Task: estimate the sX-LDA result for the (11-20) surface of SrPb2Te3 [P-3m1] (6.9 Å film).
Answer: calculated band gap 0.59 eV

Q: What does PBEsol+DMFT give for Ga substituting for Co (Ga$_{\mathrm{Co}}$) (next to 4 Al and 4 Hf) in HfCo$_3$Al$_2$ [P-3m1] (substitution level 1/18)?
A: The largest lasting moment of a d shell in the paramagnet is 0.374 μB and the largest instantaneous moment of a d shell is 1.415 μB.

Task: estimate the HISS result for Ta$_5$WMo$_6$ [Immm].
Answer: density of states within about 0.4 eV of the Fermi level 0.541 states/eV per atom

Task: estimate the vdW-DF2 result for Te substituting for Sb (Te$_{\mathrm{Sb}}$) in Ga$_5$As$_3$Sb$_2$ [Cm] (substitution level 1/6) (remark: doubtful: it includes the strain energy of another functional's geometry).
Answer: substitution energy -0.18 eV

Task: estimate the HSEsol result for the (100) surface of InAlS2 [C2] (10.0 Å film).
Answer: calculated smallest direct gap 1.912 eV

Task: estimate the r2SCAN+D3(BJ) result for As substituting for Cu (As$_{\mathrm{Cu}}$) in copper(II) metasilicate [Pmma] (substitution level 1/6) (remark: not the ground state).
Answer: lattice constant a 9.189 Å, lattice constant b 2.818 Å, lattice constant c 4.745 Å, mean distance from the doped site to its 4 nearest neighbours 1.946 Å and change in volume per atom 8.404 %

Q: What does HISS+SOC give for the (001) face of gallium orthoniobate [P2/c] (film 9.9 angstroms in thickness)?
A: The calculated smallest direct gap is 5.033 eV.

Q: What does MACE-MPA-0 (machine-learned potential) give for a neutral vacancy on the As sublattice (V$_{\mathrm{As}}$) (site 3 of 3) in Al$_4$PAs$_3$ [Pm] (supercell size: 32 atoms, reference: pure elements)?
A: The formation energy is 3.53 eV.